Co2N, thin (100)-oriented layer, thickness ≈ 8 Å
functional: HSE06
calculated band gap: 0.00 eV